Calculated properties

crystal; symmetry; case; functional; remark; result
In2Se; Pnnm; -; r²SCAN+rVV10; "has imaginary modes; without LO-TO splitting"; highest Γ-point phonon frequency 157 cm^-1
Sr3BiN; P63/mmc; absolute temperature 600 K; r²SCAN+rVV10; -; "lattice component of thermal conductivity (κ_l) 1.6 W/(m K); isotopically pure lattice thermal conductivity 1.6 W/(m K); κ_lat (grain size 100 nm) 1.4 W/(m K); lattice contribution to the thermal diffusivity 1.1 mm²/s; ρc_v 1.40 MJ/(m³ K); heat-capacity-weighted anharmonic linewidth (% of frequency) 5.7"